First-principles data

ZnO in P63mc, wurtzite structure, under a constant hydrostatic pressure of 4 GPa, in shear on (0001) along [1-100], other stresses relaxed, stress and strain counted from the hydrostatic state | r²SCAN | shortest Zn–O bond length at peak stress among bonds present in the unstrained crystal: 1.95 angstrom | largest separation of initially neighbouring zinc and oxygen atoms at the highest stress reached: 2.02 angstrom